DFT results

Calculations on a freestanding (112)-oriented tetragonal ZrO2 (P42/nmc) thin film with a thickness of 8 cation layers (Miller indices referred to a 3.6 × 3.6 × 5.2 Å cell, under +1.5% biaxial strain, clean surfaces) with r2SCAN+rVV10 (remark: not checked against measurements; it may have no barrier to the lower form; only metastable) yield a cation-plane spacing d(1–2), numbered from the outermost plane, mean of top and bottom of 1.627 Å, a cation-plane spacing d(2–3), numbered from the outermost plane, mean of top and bottom of 1.842 Å, a cation-plane spacing d(3–4), numbered from the outermost plane, mean of top and bottom of 1.752 Å and a cation-plane spacing d(4–5), numbered from the outermost plane, mean of top and bottom of 1.831 Å.